{"formula": "B₂Zr", "sg": "P6/mmm", "case": "chlorine trapped by the zirconium vacancy", "xc": "PBEsol on rescaled r2SCAN geometries", "remark": "not checked against measurements", "base-10 logarithm of the number of vacancies per host atom needed to bind half of the chlorine atoms at 100 °C": -103.8, "base-10 logarithm of the number of vacancies per host atom needed to bind half of the chlorine atoms at 400 °C": -58.2, "base-10 logarithm of the number of vacancies per host atom needed to bind half of the chlorine atoms at 800 °C": -37.1}
{"formula": "bare Ru(0001)", "case": "C atom (bonded to 3 C and Ru; one of 3 alike) of intact adsorbed (2,4-dimethylpentadienyl)(ethylcyclopentadienyl)ruthenium, coverage 0.99 per nm²", "xc": "r2SCAN ΔSCF on r2SCAN+rVV10 geometries", "remark": "not checked against measurements; partly dissociated, with a bond stretched by over 18%", "core-level C 1s binding-energy shift (relative to C bonded to 3 C and Ru in gaseous Ru(EtCp)(dmpd), a mean over 3 such atoms, after adding the adsorbate-free surface's work function) [eV]": -0.34, "initial-state part of the C 1s shift (relative to C bonded to 3 C and Ru in gaseous Ru(EtCp)(dmpd), a mean over 3 such atoms, after adding the adsorbate-free surface's work function) [eV]": 2.01, "final-state (screening) part of the C 1s shift (relative to C bonded to 3 C and Ru in gaseous Ru(EtCp)(dmpd), a mean over 3 such atoms, after adding the adsorbate-free surface's work function) [eV]": -2.35}
{"formula": "a regular Si-Si bond with added F near the interface of SiO2 on Si0.5Ge0.5(001) strained to Si", "case": "1.6 Å into the Si0.5Ge0.5 from interface 1", "xc": "HISS", "remark": "one site in one model; its depth differs with its charge; the same calculation in HSE06 missed its lab check", "(+1/-1) charge transition level above the VBM of Si₀.₅Ge₀.₅ [eV]": 0.62}
{"formula": "gas-phase reaction ScBr₂F + HF → ScBrF₂ + HBr", "xc": "collision-limit rate theory on CCSD(T)//ωB97X-D3(BJ)", "remark": "the same calculation in ωB97M-V missed its lab check on rates; no saddle was found, and the real rate may be far lower", "log10 of an upper bound on the high-pressure-limit rate coefficient in cm³ molecule⁻¹ s⁻¹ at 100 °C": -9.3, "log10 of an upper bound on the high-pressure-limit rate coefficient in cm³ molecule⁻¹ s⁻¹ at 200 °C": -9.3, "log10 of an upper bound on the high-pressure-limit rate coefficient in cm³ molecule⁻¹ s⁻¹ at 300 °C": -9.2, "log10 of an upper bound on the high-pressure-limit rate coefficient in cm³ molecule⁻¹ s⁻¹ at 400 °C": -9.2}
{"formula": "α-quartz SiO₂(0001) with a geminal silanol density of 9.7 nm⁻²", "case": "In atom (in C2H6In; bonded to 2 C, and to 2 O of the surface) of the adsorbed product of the step O-H* + InMe3 → O-InMe2* + CH4, coverage 0.70 per nm²", "xc": "r2SCAN ΔSCF on r2SCAN+rVV10 geometries", "remark": "not checked against measurements; the product may have lower forms", "In 3d5/2 binding energy shift relative to In bonded to 3 C in gas-phase trimethylindium [eV]": 0.03, "initial-state In 3d5/2 binding-energy shift with respect to In bonded to 3 C in the gas-phase InMe3 molecule [eV]": 0.71, "screening part of the In 3d5/2 shift with respect to In bonded to 3 C in gaseous trimethylindium [eV]": -0.68}
{"formula": "gas-phase dissociative ionization e⁻ + TeMe(NEt2) → TeMe + NEt2⁺ (rearranged) + 2 e⁻", "xc": "CCSD(T)//ωB97X-D3(BJ)", "remark": "not checked against measurements", "Eth (thermochemical, 0 K) [eV]": 6.84}
{"formula": "monoclinic HfO₂", "case": "Sc_Hf–Cuᵢ center, charge +1, spin 1/2, about C1 symmetry, nucleus: Sc with 7 O at 2.05 to 2.33 Å and 1 Cu at 2.51 Å, part of the defect, 2.51 Å from the atom with the most spin", "xc": "PBEsol on HSE06 geometries", "remark": "not checked against measurements", "e²qQ/h of ⁴⁵Sc [MHz]": 12.1}
{"formula": "non-crystalline Ga₂O₃", "case": "O atom (bonded to 3 Ga; 2.69 Å from the defect) (the lower in coupling of 2 such) at an O vacancy holding one H (charge +1; as H on metal; the missing O was bonded to 3 Ga; nearest metals Ga at 2.0 Å, Ga at 2.0 Å, Ga at 2.2 Å, Ga at 3.1 Å and Ga at 3.3 Å)", "xc": "HSE06 on r2SCAN geometries", "remark": "such values missed their lab check; a learned potential made the glass", "¹⁷O C_Q [MHz]": 6.17}
{"formula": "acetylacetone (enol) adsorbed on amorphous Si3N4 with 4.3 F and 4.3 NH per nm²", "case": "coverage 0.86 per nm², intact", "xc": "ωB97M-V//r2SCAN+rVV10", "remark": "not checked against measurements; one small patch, and a learned potential made the glass; the surface is metastable, as it has a lower form", "ΔE_ads (negative means binding) [eV]": -0.90}
{"formula": "corundum (Al₂O₃)", "case": "Cl_O–Y_Al center, charge +2, spin 1/2, about C1 symmetry, nucleus: O with 4 Al at 1.87 to 2.01 Å, 2.47 Å from the atom with the most spin", "xc": "hybrid DFT (HSE06)", "Fermi contact hyperfine coupling a_iso of ¹⁷O [MHz]": -13.0, "uniaxial hyperfine constant b of the oxygen-17 nucleus (A∥ = a + 2b) [MHz]": -15.9, "site spin magnetisation (Voronoi-cell integration) [electrons]": 0.089, "l = 0 projected spin population in the atom's PAW sphere [electrons]": 0.002, "PAW-sphere p spin population of the atom [electrons]": 0.080}
{"formula": "gas-phase protolysis SiH3N(CH3)2 + HN(CH3)2 → SiH2(N(CH3)2)2 + H2", "xc": "ωB97M-V//ωB97X-D3(BJ)", "remark": "this method missed its lab check on activation energies", "H(TS) − H(separated reactants) at 298 K on the singlet (S = 0) surface [kJ/mol]": 118.2}
{"formula": "RhSi", "sg": "Pnma", "case": "substrate-free layer, 0.46 nm thick, parallel to the (010) plane, 3 atomic layers", "xc": "PBEsol on rescaled r2SCAN geometries", "remark": "not checked against measurements", "excess energy with respect to bulk at 0 K [eV/atom]": 0.776, "effective surface energy γ_eff at 0 K (excess energy per nominal area) [J/m^2]": 2.12}
{"formula": "amorphous In-Ga-Zn oxide (In:Ga:Zn = 4:1:1)", "case": "In atom (with a share of the trapped electrons; neighbours O at 2.14, 2.26, 2.31 and 2.35 Å; nearest metal In at 3.37 Å; 4.13 Å from the defect) at interstitial H (charge -1; as a hydroxyl; nearest metals Zn at 2.3 Å, In at 2.6 Å, In at 2.6 Å, Zn at 2.9 Å and In at 3.0 Å)", "xc": "DFT (r2SCAN)", "remark": "such values missed their lab check, which had only other elements; a learned potential made the glass; it may ionize in a larger cell; metals trap two of the electrons, and in HSE06 such forms are almost never as stable as charge +1", "¹¹⁵In quadrupolar coupling constant C_Q [MHz]": -168, "asymmetry parameter η of the electric field gradient tensor": 0.41}
{"formula": "amorphous mixed oxide of indium, gallium and zinc in the atomic proportions 1:2:1", "case": "O atom (bonded to 2 Ga and 2 Zn; 3.50 Å from the defect) at an O vacancy (charge +2; the missing O was bonded to 2 Ga and 1 Zn; nearest metals Ga at 2.5 Å, Zn at 2.7 Å, Ga at 2.7 Å, Ga at 2.9 Å and Ga at 3.1 Å)", "xc": "LAK on r2SCAN geometries", "remark": "such values missed their lab check; a learned potential made the glass", "¹⁷O C_Q [MHz]": -2.89}
{"formula": "KNbO₃ perovskite", "case": "(111) film at 0% biaxial strain, space group R3m, pseudocubic axes a ≤ b ≤ c, single domain at 0 K and fixed strain", "xc": "DFT-LDA", "remark": "the same calculation in r2SCAN+rVV10 missed its lab check; functionals give different space groups; the cell is polar, so this may be a frozen ferroelectric's response", "minimum principal static relative permittivity": 51.9, "intermediate principal static relative permittivity": 88.1, "max. principal static k-value": 98.7}
{"formula": "transition state for diffusion of P into the TiN(100) surface", "case": "1.4 P atoms/nm², between its most stable site on the surface and that 2.15 to 4.3 Å deep", "xc": "rev-vdW-DF2", "remark": "the saddle leads to a state with a displaced host atom", "height of the phosphorus atom over the uppermost atoms of the pristine surface [Å]": -2.75, "closest phosphorus–nitrogen contact distance [Å]": 1.69, "closest phosphorus–titanium contact distance [Å]": 2.12, "Bader charge on P [e]": 0.19}
{"formula": "zinc-blende Si₀.₅Ge₀.₅", "case": "Cd_Si defect, an ordered alloy, charge -1, spin 1/2, about Cs symmetry, nucleus: Ge with 4 Si at 2.40 to 2.41 Å, 3.79 Å from the atom with the most spin, mean of 2 alike", "xc": "r2SCAN on HSE06 geometries", "remark": "sensitive to the k-mesh", "site spin magnetisation (Voronoi-cell integration) [electrons]": 0.032}
{"formula": "amorphous mixed oxide of indium, gallium and zinc in the atomic proportions 1:3:6", "case": "O atom (bonded to 2 Ga and 1 Zn; 3.03 Å from the defect) at an O vacancy holding one H (charge +1; as H on metal; the missing O was bonded to 4 Zn; nearest metals Zn at 2.0 Å, Zn at 2.0 Å, Zn at 2.9 Å, Zn at 2.9 Å and Zn at 3.3 Å)", "xc": "HSE06 on r2SCAN geometries", "remark": "such values missed their lab check; a learned potential made the glass", "¹⁷O C_Q [MHz]": 5.99}
{"formula": "rutile GeO₂", "sg": "P4₂/mnm", "case": "Cr_Ge defect, net spin 1 μB at charge +1 and 2 μB at charge 0", "xc": "hybrid DFT (HSE06)", "generalized coordinate change ΔQ, charge states +1/0 [amu^½ Å]": 0.90, "maximum atomic displacement between charge states +1 and 0 [Å]": 0.05}
{"formula": "a-SnO₂:H_i", "case": "156-atom sample no. 3", "xc": "HISS + transition-state theory with r2SCAN prefactors", "remark": "a learned potential made the glass; the activation energy is too high, to judge by measurements on In-Ga-Zn oxides", "lg(D / cm² s⁻¹) at 100 °C for q = +1": -18.6, "lg(D / cm² s⁻¹) at 200 °C for q = +1": -15.2, "lg(D / cm² s⁻¹) at 300 °C for q = +1": -13.0, "lg(D / cm² s⁻¹) at 400 °C for q = +1": -11.5}
{"formula": "wurtzite AlN with Zn on 8.33% of the cation sites and Zr on 8.33% of the cation sites", "case": "(0001) film at -1% biaxial strain, one quasi-random Al40Zn4Zr4N48 cell, uniform polarization reversal through the layered hexagonal structure", "xc": "DFT (r2SCAN)", "remark": "not checked against measurements", "ΔEsw (switching barrier) [meV per formula unit]": 431.2, "total energy change on polarization reversal with the dopant configuration frozen [meV per formula unit]": 2.6, "spontaneous polarization Ps (half the switched charge along c) [μC/cm²]": 130.2}
{"formula": "Ge", "sg": "Fd-3m", "case": "cleavage fracture on a (111) plane decorated with Sn_Ge substitutional defects, 1.79 Sn per nm² or 1 per 4 primitive cells of the plane, neutral cell, cut between atomic planes 2.46 Å apart", "xc": "DFT (r2SCAN)", "decohesion stress at 0.25 Å opening without atomic relaxation [GPa]": 12.7, "decohesion stress at 0.45 Å opening without atomic relaxation [GPa]": 15.9, "decohesion stress at 0.6 Å opening without atomic relaxation [GPa]": 16.3, "decohesion stress at 0.65 Å opening without atomic relaxation [GPa]": 16.3, "decohesion stress at 0.9 Å opening without atomic relaxation [GPa]": 15.0, "decohesion stress at 1.4 Å opening without atomic relaxation [GPa]": 10.2}
{"formula": "the reaction HfH(NH2)Cl2* → HfH(NH2)Cl* + Cl* on Hf/N-terminated HfN(100)", "xc": "rev-vdW-DF2", "remark": "this method puts whole depositions too far uphill", "reaction energy at infinite separation of the adsorbed species [eV]": 0.75}
{"formula": "the gas-phase insertion MoO2Br2 + SiHCl → MoO2(SiHBrCl)Br", "xc": "CCSD(T)//ωB97X-D3(BJ)", "remark": "the same calculation in ωB97M-V missed its lab check on activation energies; its basis overbinds saddles with such heavy atoms, so the barrier is probably too low", "298 K enthalpy of the transition structure for elementary step 2 of 2 on the singlet PES relative to infinitely separated reactants [kJ/mol]": -147.2}
{"formula": "amorphous mixed oxide of indium, gallium and zinc in the atomic proportions 1:1:4", "case": "O atom (bonded to 3 Zn; 3.13 Å from the defect) at an O vacancy with one H 3.8 Å away (charge -1; as H on metal; the missing O was bonded to 1 In, 1 Ga and 2 Zn; the metals nearest to the vacant site are Zn at 1.6 Å, In at 1.6 Å, Zn at 2.1 Å, Zn at 2.4 Å and Ga at 2.9 Å)", "xc": "HSE06 on r2SCAN geometries", "remark": "such values missed their lab check; a learned potential made the glass; it may ionize in a larger cell; metals trap two of the electrons, and in HSE06 such forms are almost never as stable as charge +1", "¹⁷O C_Q [MHz]": 3.40}
{"formula": "sinoite (N₂OSi₂)", "case": "Sᵢ defect, in the lowest form on its migration path", "xc": "hybrid DFT (HSE06)", "remark": "not checked against measurements", "minimum principal component of the elastic dipole tensor, charge state -2, Fermi level at the valence band maximum (positive for expansion) [eV]": 4.7, "intermediate principal double-force moment of the defect (elastic dipole, positive = expansive), charge -2, Fermi level at the top of the valence band [eV]": 14.3, "largest eigenvalue of the defect force-dipole tensor at charge -2, with the Fermi level at the valence band edge (positive when the defect expands the lattice) [eV]": 24.0}
{"formula": "amorphous mixed oxide of indium, gallium and zinc in the atomic proportions 1:4:1", "case": "Ga atom (bonded to 5 O; 2.56 Å from the defect) at interstitial H (charge -1; as a hydroxyl; nearest metals Ga at 2.4 Å, Ga at 2.6 Å, Zn at 2.7 Å, Ga at 2.8 Å and In at 3.0 Å)", "xc": "DFT (r2SCAN)", "remark": "such values missed their lab check; a learned potential made the glass; it may ionize in a larger cell; metals trap two of the electrons, and in HSE06 such forms are almost never as stable as charge +1", "⁷¹Ga NMR quadrupolar coupling parameter C_Q [MHz]": 14.3, "asymmetry parameter η of the electric field gradient tensor": 0.51}
{"formula": "Ho-doped polar orthorhombic HfO₂ (Pca2₁) with Ho on 12.5% of cation sites and charge-compensating vacancies on 3.12% of O sites", "case": "stress-free, one quasi-random Hf28Ho4O62 cell, uniform polarization reversal with the polar and spacer layers swapping roles", "xc": "r2SCAN+rVV10", "mean anion displacement between the two polarization states, relative to the cations [Å]": 0.485, "average dynamical charge per anion along the switching path [e]": -1.96}
{"formula": "amorphous InZnO_x (In/Zn = 1/1)", "case": "O atom (bonded to 2 In and 2 Zn; 3.31 Å from the defect) at an O vacancy holding one H (charge +1; as H on metal; the missing O was bonded to 1 In and 2 Zn; nearest metals Zn at 1.8 Å, In at 2.1 Å, Zn at 2.4 Å, Zn at 3.4 Å and Zn at 3.5 Å)", "xc": "DFT (r2SCAN)", "remark": "such values missed their lab check; a learned potential made the glass; the structure isn't a minimum in HSE06", "¹⁷O C_Q [MHz]": 1.79, "asymmetry parameter η of the electric field gradient tensor": 0.49}
{"formula": "*RhCl(CO)₂ + *Al → *Rh(CO)₂ + *AlCl on Rh(100)", "xc": "harmonic transition-state theory on rev-vdW-DF2", "remark": "this method missed its lab check on barriers", "log10 of the forward reaction rate per site in s⁻¹ at unit coverages and 200 °C": 10.8, "log10 of the forward reaction rate per site in s⁻¹ at unit coverages and 300 °C": 11.2, "log10 of the forward reaction rate per site in s⁻¹ at unit coverages and 400 °C": 11.4, "log10 of the reverse rate constant in s⁻¹ at 300 °C, per site at unit coverages": 5.6}
{"formula": "HBr adsorbed on Pt(111), with a quarter layer of O in fcc hollows (2×2)", "case": "coverage 0.94 per nm², intact", "xc": "r2SCAN+rVV10", "remark": "at best metastable, as a reacted form is lower in r2SCAN+rVV10", "net Bader charge of the adsorbate [e]": 0.17, "adsorbate-induced work-function shift, Δφ [eV]": -0.47}
{"formula": "wurtzite AlN", "case": "Be_Al–Sc_Al center, charge 0, spin 1/2, about C1 symmetry, nucleus: N with 4 Al at 1.89 to 1.90 Å, 2.87 Å from the atom with the most spin", "xc": "r2SCAN on HSE06 geometries", "¹⁴N quadrupole coupling constant e²qQ/h [MHz]": 0.20, "site spin magnetisation (Voronoi-cell integration) [electrons]": 0.050}